Simulation summary

Task: estimate the r2SCAN result for Li$_{2}$BaSnS$_{4}$ (I$\bar{4}$2m).
Answer: volume 24.0 Å³ per atom

Q: What does r2SCAN+U give for MnRuO$_{4}$ (I4$_{1}$md)?
A: The calculated band gap is 0.23 eV.